First-principles data

Calculations on orthorhombic ordered In0.5GaSc0.5YN3 (Amm2, #38) with DFT-r2SCAN (remark: doubtful: the cell and its end members may not have kept one structure) yield an energy of mixing from InGa2Sc3N6 and InGa2Y3N6 in the Amm2 structure of -5.029 meV/atom.